Simulation summary

We ran HSE06+D3(BJ) on Nb2W2S7Te in P1 and found that its density of states within about 0.4 eV of the Fermi energy is 0.350 states/eV per atom.

We ran PBEsol on a substitutional silver impurity at the gold site (AgAu) in tetragonal Nb-Au compound Nb3Au2 in I4/mmm (substituted fraction x = 1/10) and found that its density of states within about 0.4 eV of the Fermi energy is 0.649 states/eV per atom.

We ran PBEsol on Pb substituting for Ti (site 1 of 3) in HfTi3Cr3N7 in R3m (16.7% Pb) and found that its density of states within about 0.4 eV of the Fermi energy is 0.408 states/eV per atom, its degree of spin polarisation around E_F is 5.86 %, its total spin moment per cell is 12.05 Bohr magnetons and its highest spin moment of any atom is 2.147 Bohr magnetons.

We ran r2SCAN on a substitutional copper impurity at the palladium site (CuPd) in tetragonal Zr-Pd-Au compound ZrPd2Au in I4/mmm (substituted fraction x = 1/16) and found that its density of states within about 0.4 eV of the Fermi energy is 0.346 states/eV per atom.

We ran HSE06 on orthorhombic C1 Co2 Hf1 Si1 in Cmcm and found that its density of states within about 0.4 eV of the Fermi energy is 0.525 states/eV per atom.

When Sb substituting for S (site 3 of 4) in Pt4S4Se3Te in Pm (1 in 8) is calculated with HSE06+D3(BJ), the density of states within about 0.4 eV of the Fermi energy is 0.144 states/eV per atom.

When a substitutional selenium impurity at the sulfur site (SeS) (site 2 of 5) in triclinic Hf2 S5 Ta1 Te1 in P1 (substituted fraction x = 1/20) is calculated with r2SCAN+D3(BJ) (remark: doubtful: the cells may differ in a second way, such as a distortion that only some of them made, so their differences needn't come from the stated change), the density of states within about 0.4 eV of the Fermi energy is 0.247 states/eV per atom.

We ran HISS on a neutral platinum vacancy (VPt) in tetragonal Pt-Pd compound Pt2Pd3 in I4/mmm (25-atom host supercell) and found that its density of states within about 0.4 eV of the Fermi energy is 1.050 states/eV per atom.

We ran HSE06+D3(BJ) on a neutral tellurium vacancy (VTe) in trigonal Hf1 Se2 Te2 Ti1 in P-3m1 (54-atom host supercell) and found that its density of states within about 0.4 eV of the Fermi energy is 0.379 states/eV per atom.

When triclinic As2 O1 S1 in P-1 is calculated with r2SCAN+D3(BJ), the density of states within about 0.4 eV of the Fermi energy is 0.096 states/eV per atom, the G_H is 13.90 GPa, the polycrystalline Young's modulus (Hill) is 34.22 GPa, the maximum phonon frequency at Γ (simulation cell) is 628.9 cm^-1 and the Poisson's ratio ν_H in the Hill approximation is 0.231.

We ran PBEsol on Pd substituting for Pt in Zr4PtGa3 in Pmm2 (1 in 4) and found that its density of states within about 0.4 eV of the Fermi energy is 0.749 states/eV per atom.

When 1T-NbS2 is calculated with optPBE-vdW, the density of states within about 0.4 eV of the Fermi energy is 0.547 states/eV per atom.

When Zr2CoNiGe2 in P-4m2 is calculated with PBEsol, the density of states within about 0.4 eV of the Fermi energy is 0.708 states/eV per atom, the degree of spin polarisation around E_F is -2.91 %, the highest spin moment of any atom is 0.368 Bohr magnetons and the ZrCoGe–ZrNiGe mixing energy (P4/nmm endmembers as reference) is 11.66 meV/atom.

When tetragonal Sc-Pd-Cu compound Sc2PdCu2 in P4/mbm is calculated with HSE06, the density of states within about 0.4 eV of the Fermi energy is 0.602 states/eV per atom.

We ran r2SCAN on trigonal tantalum bismuth gallium carbide Ta15BiGa8C8 in P3m1 and found that its density of states within about 0.4 eV of the Fermi energy is 0.343 states/eV per atom.

We ran HSE06 on Sn substituting for Ru in Ru4Cu3O12 in Im-3 (12.5% Sn) and found that its density of states within about 0.4 eV of the Fermi energy is 0.151 states/eV per atom.